Relaxed structures from a DFT study of the gas-phase protolysis InF3 + HN(CH3)2 → In(N(CH3)2)F2 + HF

They can include metastable forms and fragments. Learned potentials proposed many of the starting structures.

The reactants' complex (2 C, 3 F, 7 H, 1 In and 1 N atoms, singlet), relaxed in ωB97X-D3(BJ):
14
pbc="F F F"
In -0.748 1.611 0.7
F -1.372 2.632 -0.843
F -2.033 0.405 1.554
F 0.644 2.377 1.836
C -0.472 -0.713 -1.251
H 0.061 -1.536 -1.756
H -1.313 -1.124 -0.675
H -0.865 -0.009 -1.997
N 0.422 0.012 -0.323
H 1.166 0.453 -0.857
C 1.022 -0.866 0.704
H 1.59 -1.69 0.242
H 0.213 -1.283 1.321
H 1.684 -0.269 1.347
